Calculated properties

With PET-OMAD-S (machine-learned potential), we obtain for tetragonal O4SiSn in I4_1/amd, no. 141 (remark: without LO-TO splitting) an ω_max(Γ) of 977 1/cm.